Simulation summary

At the r²SCAN+U level, FeMnMg₁₄O₁₆ (Pmmm, orthorhombic) shows a first-neighbor distance r(Mg–O) of 2.05 angstrom, a first-neighbor distance r(Fe–O) of 2.06 angstrom and a first-neighbor distance r(Mn–O) of 2.12 angstrom.
At the DFT (r2SCAN) level, Mg₂Sc₆ON (Fm-3m, cubic) shows a first-neighbor distance r(Sc–N) of 2.23 angstrom, a first-neighbor distance r(Sc–O) of 2.27 angstrom and a first-neighbor distance r(Sc–Mg) of 3.18 angstrom.
At the DFT (r2SCAN) level, Ga₂Zn₇Ag₂ (C2/m, monoclinic) shows a first-neighbor distance r(Zn–Ga) of 2.60 angstrom, a distance between nearest zinc atoms of 2.60 angstrom and a first-neighbor distance r(Ag–Zn) of 2.64 angstrom.
At the DFT (r2SCAN) level, Co₂MgY₂ (P4/mbm, tetragonal) shows a distance between nearest cobalt atoms of 2.26 angstrom, a first-neighbor distance r(Y–Co) of 2.90 angstrom and a first-neighbor distance r(Mg–Co) of 3.06 angstrom.
According to DFT (r2SCAN), CsEuS₂O₈ (P-3, trigonal) has a first-neighbor distance r(S–O) of 1.45 angstrom, a first-neighbor distance r(Eu–O) of 2.30 angstrom and a first-neighbor distance r(Cs–O) of 3.26 angstrom.
At the r²SCAN+rVV10 level, Ce₄Sb₃ (I-43d, cubic) shows a first-neighbor distance r(Ce–Sb) of 3.20 angstrom.
According to DFT (r2SCAN), Hg₃As₂O₈ (P2₁/c, monoclinic) has a first-neighbor distance r(As–O) of 1.66 angstrom and a first-neighbor distance r(Hg–O) of 2.06 angstrom.
At the DFT (r2SCAN) level, Sr3Ga11 (Immm) shows a distance between nearest gallium atoms of 2.62 angstrom and a first-neighbor distance r(Sr–Ga) of 3.24 angstrom.
According to DFT (r2SCAN), InZn₅Ba₂ (Cmcm, orthorhombic) has a distance between nearest zinc atoms of 2.60 angstrom, a first-neighbor distance r(Zn–In) of 2.82 angstrom and a first-neighbor distance r(Ba–Zn) of 3.29 angstrom.
At the DFT (r2SCAN) level, Na2Ag2HfSe4 (C2/m) shows a first-neighbor distance r(Ag–Se) of 2.59 angstrom, a first-neighbor distance r(Hf–Se) of 2.72 angstrom and a first-neighbor distance r(Na–Se) of 2.95 angstrom.
According to r²SCAN+rVV10, TaNb2Te6 (C2/m) has a first-neighbor distance r(Nb–Te) of 2.75 angstrom and a first-neighbor distance r(Ta–Te) of 2.78 angstrom.
According to r²SCAN+U, Ta₂CrO₅N (Pmn2₁, orthorhombic) has a first-neighbor distance r(Ta–N) of 1.93 angstrom, a first-neighbor distance r(Ta–O) of 1.97 angstrom and a first-neighbor distance r(Cr–N) of 2.00 angstrom.
According to DFT (r2SCAN), Ni₂GdCaP₂ (P6₃/mmc, hexagonal) has a first-neighbor distance r(Ni–P) of 2.23 angstrom, a first-neighbor distance r(Gd–Ni) of 2.96 angstrom and a first-neighbor distance r(Ca–P) of 3.03 angstrom.
According to DFT (r2SCAN), PtCu2Au6 (C2/m) has a distance between nearest copper atoms of 2.66 angstrom, a first-neighbor distance r(Cu–Au) of 2.67 angstrom and a first-neighbor distance r(Pt–Au) of 2.85 angstrom.
At the DFT (r2SCAN) level, Pt₃IrMg₄ (P4/mmm, tetragonal) shows a first-neighbor distance r(Mg–Ir) of 2.67 angstrom and a first-neighbor distance r(Mg–Pt) of 2.70 angstrom.
According to DFT (r2SCAN), Ti3Co2Pd2As4 (Pm) has a first-neighbor distance r(Co–As) of 2.28 angstrom, a first-neighbor distance r(Pd–As) of 2.43 angstrom and a first-neighbor distance r(Ti–As) of 2.52 angstrom.